Calculated properties

Calculations on Sb2Te2Se (R3m) with r²SCAN+rVV10 yield a principal component of the electric field gradient at the selenium site of -8.12 ×10²¹ V/m² and an EFG asymmetry (Se) of 0.00.